At the GLLB-SC level, Mg₂HfZrN₄ (magnesium hafnium zirconium nitride) (P2/m, monoclinic) (+2% biaxial strain in (001), no Poisson relaxation) shows a calculated VBM–CBM gap of 2.66 eV.
According to HSE06, Ti₃MoCo₂Si₂Ge (Imm2, orthorhombic) has a calculated VBM–CBM gap of 0.00 eV.